With PBEsol, we obtain for a dilute Ir solute in Ti5Al2C3 in R-3m a ΔH_sol(Ir on Al site) of -0.28 eV, a ΔH_sol(Ir on Al site) at saturation of 1.54 eV and a volume change per Ir atom substituting for Al of -4.3 Å3.